Simulation summary

[transition-state theory with Eckart tunneling on PBE0-D3(BJ)//ωB97X-D3(BJ)] addition reaction CrO2Cl2 + NH3 → CrO(NH2)(OH)Cl2 in the gas phase (remark: not checked against measurements; may be far slower at low pressure): log10 of the high-pressure-limit rate constant (cm³ molecule⁻¹ s⁻¹) at 100 °C = -31.8, log10 of the high-pressure-limit rate constant (cm³ molecule⁻¹ s⁻¹) at 200 °C = -28.0, log10 of the high-pressure-limit rate constant (cm³ molecule⁻¹ s⁻¹) at 300 °C = -25.4, log10 of the high-pressure-limit rate constant (cm³ molecule⁻¹ s⁻¹) at 400 °C = -23.6
[transition-state theory with Eckart tunneling on PBE0-D3(BJ)//ωB97X-D3(BJ)] gas-phase reaction Mo(MeCp)(CO)(NO) + cyclo[NHSiH2NHSiH2] → MoH(cyclo[NSiH2NHSiH2])(MeCp)(CO)(NO), second reactant: a molecular model of a silazane ring of two Si; surface modeled: silicon nitride (remark: not checked against measurements; a structure keeps a stray imaginary mode; overstated, as the saddle lies below the reactants; the pair may be trapped as a complex): log10 of the high-pressure-limit rate constant (cm³ molecule⁻¹ s⁻¹) at 100 °C = -10.9, log10 of the high-pressure-limit rate constant (cm³ molecule⁻¹ s⁻¹) at 200 °C = -11.8, log10 of the high-pressure-limit rate constant (cm³ molecule⁻¹ s⁻¹) at 300 °C = -12.4, log10 of the high-pressure-limit rate constant (cm³ molecule⁻¹ s⁻¹) at 400 °C = -12.7
[transition-state theory with Eckart tunneling on r2SCAN-D4//ωB97X-D3(BJ)] gas-phase reaction MoCl5 + Si(NH2)(OSiH3)3 → Mo(NH2)Cl4 + SiCl(OSiH3)3, second reactant: a molecular model of an amino group on oxide; surface modeled: silicon oxynitride (remark: not checked against measurements; overstated, as the saddle lies below the reactants): log10 of the high-pressure-limit rate constant (cm³ molecule⁻¹ s⁻¹) at 100 °C = -19.3, log10 of the high-pressure-limit rate constant (cm³ molecule⁻¹ s⁻¹) at 200 °C = -18.9, log10 of the high-pressure-limit rate constant (cm³ molecule⁻¹ s⁻¹) at 300 °C = -18.6, log10 of the high-pressure-limit rate constant (cm³ molecule⁻¹ s⁻¹) at 400 °C = -18.4
[transition-state theory with Eckart tunneling on CCSD(T)//ωB97X-D3(BJ)] abstraction NbF5(g) + CH3(g) → NbF4(g) + CH3F(g) (remark: not checked against measurements; its basis overbinds saddles with such heavy atoms, so the barrier is probably too low): log10 of the high-pressure-limit rate constant (cm³ molecule⁻¹ s⁻¹) at 100 °C = -30.1, log10 of the high-pressure-limit rate constant (cm³ molecule⁻¹ s⁻¹) at 200 °C = -26.4, log10 of the high-pressure-limit rate constant (cm³ molecule⁻¹ s⁻¹) at 300 °C = -24.0, log10 of the high-pressure-limit rate constant (cm³ molecule⁻¹ s⁻¹) at 400 °C = -22.2
[transition-state theory with Eckart tunneling on ωB97M-V//ωB97X-D3(BJ)] the gas-phase reaction Ru(cyclo[CHCHCHCHN])(EtCp) + Si(OH)(NH2)3 → Ru(OSi(NH2)3)(EtCp) + cyclo[CHCHCHCHNH], second reactant: a molecular model of a silanol on nitride; surface modeled: silicon nitride (remark: not checked against measurements; another of the model's groups binds in the highest saddle, which may lie too low; part of the path wasn't followed, so the barrier may be higher): log10 of the high-pressure-limit rate constant (cm³ molecule⁻¹ s⁻¹) at 100 °C = -27.0, log10 of the high-pressure-limit rate constant (cm³ molecule⁻¹ s⁻¹) at 200 °C = -24.8, log10 of the high-pressure-limit rate constant (cm³ molecule⁻¹ s⁻¹) at 300 °C = -23.3, log10 of the high-pressure-limit rate constant (cm³ molecule⁻¹ s⁻¹) at 400 °C = -22.3
[transition-state theory with Eckart tunneling on r2SCAN-D4//ωB97X-D3(BJ)] gas-phase reaction MoO2Br2 + cyclo[NHSiH2NHSiH2] → MoO(cyclo[NSiH2NHSiH2])(OH)Br2, second reactant: a molecular model of a silazane ring of two Si; surface modeled: silicon nitride (remark: not checked against measurements; a structure keeps a stray imaginary mode): log10 of the high-pressure-limit rate constant (cm³ molecule⁻¹ s⁻¹) at 100 °C = -27.0, log10 of the high-pressure-limit rate constant (cm³ molecule⁻¹ s⁻¹) at 200 °C = -24.7, log10 of the high-pressure-limit rate constant (cm³ molecule⁻¹ s⁻¹) at 300 °C = -23.1, log10 of the high-pressure-limit rate constant (cm³ molecule⁻¹ s⁻¹) at 400 °C = -21.9
[transition-state theory with Eckart tunneling on ωB97M-V//ωB97X-D3(BJ)] ZrCl4 + H2O2 → Zr(OOH)Cl3 + HCl (gas-phase protonolysis) (remark: this method missed its lab check on rates): log10 of the high-pressure-limit rate constant (cm³ molecule⁻¹ s⁻¹) at 100 °C = -14.1, log10 of the high-pressure-limit rate constant (cm³ molecule⁻¹ s⁻¹) at 200 °C = -14.1, log10 of the high-pressure-limit rate constant (cm³ molecule⁻¹ s⁻¹) at 300 °C = -14.0, log10 of the high-pressure-limit rate constant (cm³ molecule⁻¹ s⁻¹) at 400 °C = -13.9
[transition-state theory with Eckart tunneling on r2SCAN-D4//ωB97X-D3(BJ)] the gas-phase ligand exchange Pt(MeCp)(CH3)3 + AlH3 → PtH(MeCp)(CH3)2 + AlH2(CH3) (remark: not checked against measurements): log10 of the high-pressure-limit rate constant (cm³ molecule⁻¹ s⁻¹) at 100 °C = -17.9, log10 of the high-pressure-limit rate constant (cm³ molecule⁻¹ s⁻¹) at 200 °C = -17.2, log10 of the high-pressure-limit rate constant (cm³ molecule⁻¹ s⁻¹) at 300 °C = -16.7, log10 of the high-pressure-limit rate constant (cm³ molecule⁻¹ s⁻¹) at 400 °C = -16.3
[transition-state theory with Eckart tunneling on CCSD(T)//ωB97X-D3(BJ)] homogeneous gas reaction in which Ru(CO)3 oxidatively adds NH3 to afford RuH(NH2)(CO)3 (remark: the same calculation in ωB97M-V missed its lab check on rates; overstated, as the saddle lies below the reactants; may be far slower at low pressure; its basis overbinds saddles with such heavy atoms, so the barrier is probably too low): log10 of the high-pressure-limit rate constant (cm³ molecule⁻¹ s⁻¹) at 100 °C = -9.5, log10 of the high-pressure-limit rate constant (cm³ molecule⁻¹ s⁻¹) at 200 °C = -10.2, log10 of the high-pressure-limit rate constant (cm³ molecule⁻¹ s⁻¹) at 300 °C = -10.8, log10 of the high-pressure-limit rate constant (cm³ molecule⁻¹ s⁻¹) at 400 °C = -11.2
[transition-state theory with Eckart tunneling on PW6B95-D3(BJ)//ωB97X-D3(BJ) (ωB97X-V for some structures)] the gas-phase oxidative addition MoCp(CO)(NO) + H2 → MoH2Cp(CO)(NO) (remark: the same calculation in ωB97M-V missed its lab check on rates; needs a change of spin, so may be far slower; may be far slower at low pressure; the pair may be trapped as a complex; a path in another spin may be far faster): log10 of the rate constant in cm³ molecule⁻¹ s⁻¹ (100 °C, quintet path, high-pressure limit) = -39.5, log10 of the rate constant in cm³ molecule⁻¹ s⁻¹ (200 °C, quintet path, high-pressure limit) = -33.4, log10 of the rate constant in cm³ molecule⁻¹ s⁻¹ (300 °C, quintet path, high-pressure limit) = -29.4, log10 of the rate constant in cm³ molecule⁻¹ s⁻¹ (400 °C, quintet path, high-pressure limit) = -26.5
[transition-state theory with Eckart tunneling on r2SCAN-D4//ωB97X-D3(BJ)] gas-phase protolysis Ru(C2H5)Cp(CO)2 + CH3OH → Ru(C2H5)(CH3O)(CO)2 + CpH (remark: the same calculation in ωB97M-V missed its lab check on rates; part of the path wasn't followed, so the barrier may be higher): log10 of the high-pressure-limit rate constant (cm³ molecule⁻¹ s⁻¹) at 100 °C = -29.6, log10 of the high-pressure-limit rate constant (cm³ molecule⁻¹ s⁻¹) at 200 °C = -26.4, log10 of the high-pressure-limit rate constant (cm³ molecule⁻¹ s⁻¹) at 300 °C = -24.4, log10 of the high-pressure-limit rate constant (cm³ molecule⁻¹ s⁻¹) at 400 °C = -22.9
[transition-state theory with Eckart tunneling on ωB97M-V//ωB97X-D3(BJ)] addition reaction WO2Cl2 + H2 → W(OH)2Cl2 in the gas phase (remark: not checked against measurements; needs a change of spin, so may be far slower; may be far slower at low pressure; a path in another spin may be far faster; strong spin-orbit coupling is left out): log10 of the singlet-channel high-pressure limiting rate coefficient in cm³ molecule⁻¹ s⁻¹ at 100 °C = -45.2, log10 of the singlet-channel high-pressure limiting rate coefficient in cm³ molecule⁻¹ s⁻¹ at 200 °C = -39.3, log10 of the singlet-channel high-pressure limiting rate coefficient in cm³ molecule⁻¹ s⁻¹ at 300 °C = -34.9, log10 of the singlet-channel high-pressure limiting rate coefficient in cm³ molecule⁻¹ s⁻¹ at 400 °C = -31.7
[transition-state theory with Eckart tunneling on PW6B95-D3(BJ)//ωB97X-D3(BJ)] gas-phase reaction Si(CH3)3(OCH3) + cyclo[NHSiH2NHSiH2] → Si(CH3)3(cyclo[NSiH2NHSiH2]) + CH3OH, second reactant: a molecular model of a silazane ring of two Si; surface modeled: silicon nitride (remark: not checked against measurements; a structure keeps a stray imaginary mode): log10 of the high-pressure-limit rate constant (cm³ molecule⁻¹ s⁻¹) at 100 °C = -36.4, log10 of the high-pressure-limit rate constant (cm³ molecule⁻¹ s⁻¹) at 200 °C = -32.0, log10 of the high-pressure-limit rate constant (cm³ molecule⁻¹ s⁻¹) at 300 °C = -29.2, log10 of the high-pressure-limit rate constant (cm³ molecule⁻¹ s⁻¹) at 400 °C = -27.1
[transition-state theory with Eckart tunneling on r2SCAN-D4//ωB97X-D3(BJ)] gas-phase protolysis Ru(EtCp)(dmpd) + HCl → Ru(dmpd)Cl + EtCpH, EtCpH: 1-ethylcyclopentadiene, dmpd: 2,4-dimethylpentadienyl (remark: the same calculation in ωB97M-V missed its lab check on rates): log10 of the high-pressure-limit rate constant (cm³ molecule⁻¹ s⁻¹) at 100 °C = -26.5, log10 of the high-pressure-limit rate constant (cm³ molecule⁻¹ s⁻¹) at 200 °C = -23.8, log10 of the high-pressure-limit rate constant (cm³ molecule⁻¹ s⁻¹) at 300 °C = -22.0, log10 of the high-pressure-limit rate constant (cm³ molecule⁻¹ s⁻¹) at 400 °C = -20.8
[transition-state theory with Eckart tunneling on PW6B95-D3(BJ)//ωB97X-D3(BJ)] gas-phase reaction Mo(CO)5 + Si(OH)(OSiH3)3 → MoH(OSi(OSiH3)3)(CO)5, second reactant: a molecular model of a lone silanol; surface modeled: silica (remark: not checked against measurements): log10 of the high-pressure-limit rate constant (cm³ molecule⁻¹ s⁻¹) at 100 °C = -26.0, log10 of the high-pressure-limit rate constant (cm³ molecule⁻¹ s⁻¹) at 200 °C = -24.1, log10 of the high-pressure-limit rate constant (cm³ molecule⁻¹ s⁻¹) at 300 °C = -22.8, log10 of the high-pressure-limit rate constant (cm³ molecule⁻¹ s⁻¹) at 400 °C = -21.8
[transition-state theory with Eckart tunneling on r2SCAN-D4//ωB97X-D3(BJ)] gas-phase abstraction Ni(tmeda)Cl2 + H → Ni(CH3N(CH2)CH2CH2N(CH3)CH3)Cl2 + H2, tmeda: tetramethylethylenediamine (remark: not checked against measurements; spin-contaminated): log10 of the high-pressure-limit rate constant (cm³ molecule⁻¹ s⁻¹) at 100 °C = -10.3, log10 of the high-pressure-limit rate constant (cm³ molecule⁻¹ s⁻¹) at 200 °C = -10.5, log10 of the high-pressure-limit rate constant (cm³ molecule⁻¹ s⁻¹) at 300 °C = -10.7, log10 of the high-pressure-limit rate constant (cm³ molecule⁻¹ s⁻¹) at 400 °C = -10.8
[transition-state theory with Eckart tunneling on PBE0-D3(BJ)//ωB97X-D3(BJ)] homogeneous gas-phase reaction in which Si(CH3)3(N(CH3)2) exchanges a ligand with Zn(C2H5)2 to yield Si(CH2CH3)(CH3)2(N(CH3)2) and Zn(C2H5)(CH3) (remark: not checked against measurements): log10 of the high-pressure-limit rate constant (cm³ molecule⁻¹ s⁻¹) at 100 °C = -39.2, log10 of the high-pressure-limit rate constant (cm³ molecule⁻¹ s⁻¹) at 200 °C = -34.6, log10 of the high-pressure-limit rate constant (cm³ molecule⁻¹ s⁻¹) at 300 °C = -31.6, log10 of the high-pressure-limit rate constant (cm³ molecule⁻¹ s⁻¹) at 400 °C = -29.5
[transition-state theory with Eckart tunneling on PW6B95-D3(BJ)//ωB97X-D3(BJ)] the gas-phase reaction Hf(N(CH3)2)4 + SiH3NHSiH3 → Hf(N(SiH3)2)(N(CH3)2)3 + HN(CH3)2, second reactant: a molecular model of an imide bridge; surface modeled: silicon nitride (remark: not checked against measurements; overstated, as the saddle lies below the reactants): log10 of the high-pressure-limit rate constant (cm³ molecule⁻¹ s⁻¹) at 100 °C = -15.9, log10 of the high-pressure-limit rate constant (cm³ molecule⁻¹ s⁻¹) at 200 °C = -16.0, log10 of the high-pressure-limit rate constant (cm³ molecule⁻¹ s⁻¹) at 300 °C = -16.0, log10 of the high-pressure-limit rate constant (cm³ molecule⁻¹ s⁻¹) at 400 °C = -15.9
[transition-state theory with Eckart tunneling on r2SCAN-D4//ωB97X-D3(BJ)] gas-phase abstraction Ir(EtCp)(chd) + H → Ir(cyclo[C(CHCH3)CHCHCHCH])(chd) + H2, chd: 1,3-cyclohexadiene (remark: not checked against measurements): log10 of the high-pressure-limit rate constant (cm³ molecule⁻¹ s⁻¹) at 100 °C = -9.9, log10 of the high-pressure-limit rate constant (cm³ molecule⁻¹ s⁻¹) at 200 °C = -10.1, log10 of the high-pressure-limit rate constant (cm³ molecule⁻¹ s⁻¹) at 300 °C = -10.1, log10 of the high-pressure-limit rate constant (cm³ molecule⁻¹ s⁻¹) at 400 °C = -10.2
[transition-state theory with Eckart tunneling on ωB97M-V//ωB97X-D3(BJ)] SiH4 + HCl → SiH3Cl + H2 (gas-phase protonolysis) (remark: this method missed its lab check on rates): log10 of the high-pressure-limit rate constant (cm³ molecule⁻¹ s⁻¹) at 100 °C = -33.8, log10 of the high-pressure-limit rate constant (cm³ molecule⁻¹ s⁻¹) at 200 °C = -29.1, log10 of the high-pressure-limit rate constant (cm³ molecule⁻¹ s⁻¹) at 300 °C = -26.1, log10 of the high-pressure-limit rate constant (cm³ molecule⁻¹ s⁻¹) at 400 °C = -23.9
[transition-state theory with Eckart tunneling on PW6B95-D3(BJ)//ωB97X-D3(BJ)] gas-phase abstraction SiH(N(CH3)2)3 + H → Si(N(CH3)2)3 + H2 (remark: part of the path wasn't followed, so the barrier may be higher): log10 of the high-pressure-limit rate constant (cm³ molecule⁻¹ s⁻¹) at 100 °C = -10.3, log10 of the high-pressure-limit rate constant (cm³ molecule⁻¹ s⁻¹) at 200 °C = -10.1, log10 of the high-pressure-limit rate constant (cm³ molecule⁻¹ s⁻¹) at 300 °C = -10.1, log10 of the high-pressure-limit rate constant (cm³ molecule⁻¹ s⁻¹) at 400 °C = -10.0
[transition-state theory with Eckart tunneling on CCSD(T)//ωB97X-D3(BJ)] WOF4 + HI → WOF3I + HF (gas-phase protonolysis) (remark: the same calculation in ωB97M-V missed its lab check on rates; its basis overbinds saddles with such heavy atoms, so the barrier is probably too low): log10 of the high-pressure-limit rate constant (cm³ molecule⁻¹ s⁻¹) at 100 °C = -21.4, log10 of the high-pressure-limit rate constant (cm³ molecule⁻¹ s⁻¹) at 200 °C = -19.6, log10 of the high-pressure-limit rate constant (cm³ molecule⁻¹ s⁻¹) at 300 °C = -18.5, log10 of the high-pressure-limit rate constant (cm³ molecule⁻¹ s⁻¹) at 400 °C = -17.6
[transition-state theory with Eckart tunneling on PBE0-D3(BJ)//ωB97X-D3(BJ)] gas-phase reaction MoOF4 + SiF(OH)(OSiH3)2 → Mo(OSiF(OSiH3)2)(OH)F4, second reactant: a molecular model of a silanol beside a fluoride; surface modeled: silica (remark: not checked against measurements): log10 of the high-pressure-limit rate constant (cm³ molecule⁻¹ s⁻¹) at 100 °C = -27.8, log10 of the high-pressure-limit rate constant (cm³ molecule⁻¹ s⁻¹) at 200 °C = -25.6, log10 of the high-pressure-limit rate constant (cm³ molecule⁻¹ s⁻¹) at 300 °C = -24.0, log10 of the high-pressure-limit rate constant (cm³ molecule⁻¹ s⁻¹) at 400 °C = -22.9
[transition-state theory with Eckart tunneling on PW6B95-D3(BJ)//ωB97X-D3(BJ) (ωB97X-V for some structures)] gas-phase reaction MoOCl4 + cyclo[CH2SiH2CH2SiH2] → MoO(CH2SiH2CH2SiH2Cl)Cl3, second reactant: a molecular model of a carbosilane ring of two Si; surface modeled: a low-k organosilicate (remark: not checked against measurements): log10 of the high-pressure-limit rate constant (cm³ molecule⁻¹ s⁻¹) at 100 °C = -29.2, log10 of the high-pressure-limit rate constant (cm³ molecule⁻¹ s⁻¹) at 200 °C = -26.2, log10 of the high-pressure-limit rate constant (cm³ molecule⁻¹ s⁻¹) at 300 °C = -24.2, log10 of the high-pressure-limit rate constant (cm³ molecule⁻¹ s⁻¹) at 400 °C = -22.8